Simulation summary

With DFT (r2SCAN), we obtain for Pd2Ni5 [R-3m] (spins ferromagnetic) a magnetic moment of 0.6 μB per atom.

With WC, we obtain for rhombohedral Nd2Li3Ag [R-3m, rhombohedral] a magnetic moment of 1.5 μB per atom.

With DFT (PBEsol), we obtain for monoclinic RuRhCo2 [Cm, monoclinic] (biaxially strained by +1% in the (010) plane) a magnetic moment of 0.8 μB per atom.

With DFT (PBE), we obtain for hexagonal Ti5FeSn3 [P63/mcm, hexagonal] a magnetic moment of 0.0 μB per atom.

Calculations on orthorhombic MnCo6 [Cmcm, orthorhombic] with DFT (PBEsol) (remark: doubtful) yield a magnetic moment of 0.9 μB per atom.

Calculations on FeSnF4 [Cmmm] with revPBE yield a magnetic moment of 0.7 μB per atom.

With DFT (PBEsol), we obtain for tetragonal Fe2NiB [I-4, tetragonal] (biaxially strained by +1% in the (001) plane) a magnetic moment of 1.0 μB per atom.

With revPBE, we obtain for hexagonal FeCo9 [P-6m2, hexagonal] a magnetic moment of 1.7 μB per atom.